Calculated properties

When InP in F-43m, #216 (in shear on (111) along [11-2], other stresses relaxed) is calculated with DFT-r2SCAN, the distance between the In-P neighbours that the load stretches most (at 38.5% shear strain) is 2.631 Å, the distance between the In-P neighbours that the load stretches most (at 42% shear strain) is 2.640 Å and the distance between the In-P neighbours that the load stretches most (at 45.5% shear strain) is 2.649 Å.